r2SCAN meta-GGA predicts that monoclinic Pb3Se2Te (P21/m, #11) has an E_form of -0.62 eV atom⁻¹.